When TaVN2 in P-6m2 is calculated with r²SCAN, the density is 11.10 g/cc, the energy above the convex hull of competing phases is 70 meV atom⁻¹, the atomization energy per atom is 6.84 eV/atom and the density of states at the Fermi level is 0.05 per eV per atom.
We ran r²SCAN on orthorhombic TlVO<sub>3</sub> in Pnma, No. 62 and found that its density is 5.48 g/cc, its energy above the convex hull of competing phases is 13 meV atom⁻¹ and its atomization energy per atom is 5.15 eV/atom. In experiments on TlVO3 (Pbcm), the density is 6.09 g/cm³ (290 K).
When tetragonal ZrTiH<sub>4</sub> in P4/mmm, No. 123 is calculated with r²SCAN, the density is 4.85 g/cc, the energy above the convex hull of competing phases is 20 meV atom⁻¹, the atomization energy per atom is 3.85 eV/atom and the density of states at the Fermi level is 0.25 per eV per atom.
We ran r²SCAN on hexagonal Y<sub>3</sub>IrPd<sub>2</sub>Tl<sub>3</sub> in P-6, No. 174 and found that its density is 10.75 g/cc, its energy above the convex hull of competing phases is -8 meV atom⁻¹, its atomization energy per atom is 4.47 eV/atom and its density of states at the Fermi level is 0.66 per eV per atom.
When KTlZnCl4 in P21/m is calculated with r2SCAN+rVV10, the density is 3.88 g/cc and the atomization energy per atom is 3.10 eV/atom.
We ran r2SCAN+rVV10 on tetragonal KMo<sub>2</sub>N<sub>2</sub>F<sub>5</sub> in I4/mmm, No. 139 and found that its density is 4.38 g/cc, its energy above the convex hull of competing phases is 202 meV atom⁻¹ and its atomization energy per atom is 4.67 eV/atom.
We ran optB86b-vdW on 1T-RhTe<sub>2</sub> in P-3m1, No. 164 and found that its density is 8.21 g/cc and its density of states at the Fermi level is 0.568 per eV per atom. As measured, it has a density of 8.26 g/cm³ (X-ray density).
We ran r2SCAN+rVV10 on rhombohedral CoC<sub>4</sub>N<sub>3</sub> in R-3c, No. 167 and found that its density is 2.93 g/cc, its energy above the convex hull of competing phases is 576 meV atom⁻¹ and its atomization energy per atom is 5.72 eV/atom.
When tetragonal Zr<sub>5</sub>Al<sub>3</sub> in I4/mcm, No. 140 is calculated with r²SCAN, the density is 5.38 g/cc, the energy above the convex hull of competing phases is 23 meV atom⁻¹, the atomization energy per atom is 5.33 eV/atom and the density of states at the Fermi level is 0.64 per eV per atom. Measurements on Zr5Al3 (phase not stated) find a density of 5.392 g/cm³ (X-ray density).
We ran r²SCAN on rhombohedral NaBiGe<sub>2</sub>O<sub>6</sub> in R3, No. 146 and found that its density is 7.40 g/cc, its energy above the convex hull of competing phases is 131 meV atom⁻¹ and its atomization energy per atom is 4.45 eV/atom.
When A15 V<sub>3</sub>Al (no spin) is calculated with r²SCAN, the density is 5.46 g/cc, the atomization energy per atom is 4.56 eV/atom and the density of states at the Fermi level is 2.10 per eV per atom.
When orthorhombic ZrNiGe in Pnma, No. 62 is calculated with GGA-PBE, the density is 7.80 g/cc, the energy above the convex hull of competing phases is -71 meV atom⁻¹, the atomization energy per atom is 5.69 eV/atom and the density of states at the Fermi level is 0.20 per eV per atom.
We ran r²SCAN on hexagonal LaRhAs in P6<sub>3</sub>/mmc, No. 194 and found that its density is 7.96 g/cc, its energy above the convex hull of competing phases is 23 meV atom⁻¹, its atomization energy per atom is 5.34 eV/atom and its density of states at the Fermi level is 0.97 per eV per atom.
We ran r²SCAN on TaRuSn in F-43m and found that its density is 11.27 g/cc, its atomization energy per atom is 5.98 eV/atom and its density of states at the Fermi level is 1.697 per eV per atom.
We ran r²SCAN on tetragonal ThNpCN in P4/nmm, No. 129 and found that its density is 12.09 g/cc, its atomization energy per atom is 6.65 eV/atom and its density of states at the Fermi level is 0.474 per eV per atom.
We ran r²SCAN on NaLaTi2O6 in P4mm and found that its density is 5.00 g/cc and its atomization energy per atom is 6.44 eV/atom.
When hexagonal KNbS<sub>2</sub> in P6<sub>3</sub>/mmc, No. 194 is calculated with r²SCAN, the density is 4.03 g/cc and the energy above the convex hull of competing phases is -3 meV atom⁻¹.
We ran r2SCAN+rVV10 on K5ScS4 in I-4 and found that its density is 1.85 g/cc, its energy above the convex hull of competing phases is 77 meV atom⁻¹ and its atomization energy per atom is 3.62 eV/atom.
We ran r²SCAN on SrCaZnN2 in I4mm and found that its density is 4.18 g/cc, its energy above the convex hull of competing phases is 33 meV atom⁻¹ and its atomization energy per atom is 3.75 eV/atom.
We ran r²SCAN on orthorhombic MnRuOs<sub>3</sub> in Pmma, No. 51 and found that its density is 17.55 g/cc, its energy above the convex hull of competing phases is 11 meV atom⁻¹, its atomization energy per atom is 6.81 eV/atom and its density of states at the Fermi level is 0.59 per eV per atom.
We ran GGA-PBE on orthorhombic TaOs in Pmma, No. 51 and found that its density is 18.93 g/cc, its energy above the convex hull of competing phases is 37 meV atom⁻¹, its atomization energy per atom is 8.50 eV/atom and its density of states at the Fermi level is 0.90 per eV per atom.
We ran r2SCAN+rVV10 on orthorhombic NaMg<sub>3</sub>InTe<sub>5</sub> in C222<sub>1</sub>, No. 20 and found that its density is 4.04 g/cc, its energy above the convex hull of competing phases is 26 meV atom⁻¹ and its atomization energy per atom is 3.06 eV/atom.
When TlCo2SbO6 in R-3 (no spin) is calculated with r2SCAN+rVV10, the density is 6.79 g/cc and the atomization energy per atom is 4.53 eV/atom.
We ran r²SCAN on hexagonal Ba<sub>6</sub>N<sub>3</sub>Te in P6<sub>3</sub>/m, No. 176 and found that its density is 4.73 g/cc, its atomization energy per atom is 3.76 eV/atom and its density of states at the Fermi level is 0.34 per eV per atom.